First-principles data

According to r²SCAN+rVV10, a neutral O atom on P's site in GaP(001)-(2×2), H-covered (one H on each dimer, 1.18 nm² cell) (remark: this method missed its lab check; includes a rearrangement of the surface) has a segregation energy from the ninth atomic layer to the third atomic layer (negative if favourable) of -0.56 eV and a segregation energy from the ninth atomic layer to the seventh atomic layer (negative if favourable) of -0.02 eV. According to RPBE//r²SCAN+rVV10, a neutral Si atom on Ga's site in clean GaAs(001)-c(4×4)β, strained by +3.0% in its plane (1.35 nm² cell) (remark: r2SCAN+rVV10 missed its lab check) has a segregation energy from the ninth atomic layer to the third atomic layer (negative if favourable) of -0.57 eV, a segregation energy from the ninth atomic layer to the fifth atomic layer (negative if favourable) of -0.14 eV and a segregation energy from the ninth atomic layer to the seventh atomic layer (negative if favourable) of 0.00 eV.